Computed values

Ir3CoSi2 (Pmc21)
functional: SevenNet-l3i5 (machine-learned potential)
bulk modulus K: 244 GPa

MgCd₃Se₄ (P4̄3m)
functional: MACE-MPA-0+D3(BJ) (machine-learned potential)
bulk modulus K: 45 GPa